Computed values

Crystal; Space group; Case; Functional; Remark; Surface energy [J/m²]; experimental value
GeO₄Si (0 0 1) surface; C2; 12.7 Å thick layer; RPBE; doubtful: it includes the strain energy of another functional's geometry; 1.07; -
GeMoSi (1 0 0) surface; I4mm; 6.6 Å thick layer; DFT-PBEsol; doubtful: it includes the strain energy of another functional's geometry; 2.55; -
MgN₂Ta (1 1 0) surface; P4/mmm; 6.5 Å thick layer; PET-OMAD-S (machine-learned potential); -; 1.20; -
IGZO (112̄0) surface; R3m; 5.0 Å thick layer; r2SCAN+rVV10; -; 1.54; -
L12 AuCu₃ (1 1 1) surface; -; 4.4 Å thick layer; EAM (force field); -; 1.32; -
B₂MnNb (0 1 0) surface; Amm2; 9.6 Å thick layer; DFT-PBE; -; 3.33; -
PtNiGe; Pmmn; (100) surface, 7.0 Å film; DFT-r2SCAN; -; 1.28; -
B1 lead selenide (1 1 0) surface; -; 6.5 Å thick layer; PET-MAD-S 1.6 (machine-learned potential); -; 0.60; -
FeNi (0 1 0) surface; Cmmm; 16.1 Å thick layer; MEAM (force field); -; 2.09; -
rock-salt yttrium nitride (0 0 1) surface; Fm3̄m; 14.6 Å thick layer; DFT-PBEsol; -; 1.12; -
IPZn₂ (112̄0) surface; P3m1; 4.0 Å thick layer; DFT-PBEsol; -; 0.27; -
BaF₄Sr (112̄0) surface; R3̄m; 6.5 Å thick layer; PET-MAD-S 1.6 (machine-learned potential); -; 0.57; -
C11b tungsten disilicide (0 0 1) surface; -; 3.9 Å thick layer; DFT-PBE; -; 2.37; -
D019 trititanium aluminide (0001) surface; -; 4.6 Å thick layer; WC; doubtful: it includes the strain energy of another functional's geometry; 2.07; -
ZrO2; P42/nmc; (100) surface, 7.2 Å film; MACE-MPA-0+D3(BJ) (machine-learned potential); -; 1.22; ZrO2 (tetragonal, P42/nmc): mean surface energy = 0.9 J/m² (powder, nanostructure, surface enthalpy, nanocrystalline, area from XRD crystallite size, oxide melt solution calorimetry)
tin dioxide (0 1 0) surface; Pbca; 4.8 Å thick layer; PBE+D3; doubtful: it includes the strain energy of another functional's geometry; 1.24; -
Cu4TiS4; I-42m; (001) surface, 16.0 Å film; PET-MAD-S 1.6 (machine-learned potential); -; 0.30; -
CsCl-type LiAg; Pm-3m; (110) surface, 6.7 Å film; PET-OMat-S (machine-learned potential); -; 0.61; -
MoTi (0 1 0) surface; Cmmm; 9.3 Å thick layer; WC; doubtful: it includes the strain energy of another functional's geometry; 2.35; -
B1 hafnium nitride (0 0 1) surface; -; 4.5 Å thick layer; DFT-PBE; -; 1.51; -
orthorhombic platinum monogermanide (1 0 0) surface; -; 11.5 Å thick layer; DFT-r2SCAN; -; 1.43; -
wurtzite indium antimonide (112̄0) surface; -; 9.1 Å thick layer; DFT-PBE; doubtful: it includes the strain energy of another functional's geometry; 0.28; -
CuSe₂Tl (1 1 0) surface; I4̄2d; 8.3 Å thick layer; DFT-PBEsol; -; 0.35; -
BiSb; R3m; (11-20) surface, 11.0 Å film; DFT (LDA); -; 0.51; -
vanadium-gallium (0 1 0) surface; Cmmm; 6.2 Å thick layer; DFT-PBE; -; 1.82; -
Al2GaB3N3P3; P31m; (10-10) surface, 9.6 Å film; DFT-PBE; -; 1.23; -
CdHgSSe; R3m; (11-20) surface, 4.3 Å film; DFT (LDA); doubtful: it includes the strain energy of another functional's geometry; 0.38; -
α-cobalt (101̄0) surface; -; 6.5 Å thick layer; DFT-PBE; -; 2.29; Co (β (HCP), P63/mmc): mean surface energy = 2.1 J/m²
CdHgTe₂ (112̄0) surface; P3m1; 9.2 Å thick layer; DFT-r2SCAN; doubtful: it includes the strain energy of another functional's geometry; 0.17; -
GeN₂OSi (0 0 1) surface; P2₁; 14.4 Å thick layer; r2SCAN+D3(BJ)-ATM; -; 1.80; -
Nb2CN; P3m1; (11-20) surface, 6.5 Å film; DFT-PBEsol; -; 1.71; -
Co₂NiSi₆ (1 0 0) surface; Immm; 7.6 Å thick layer; DFT-PBE; -; 1.58; -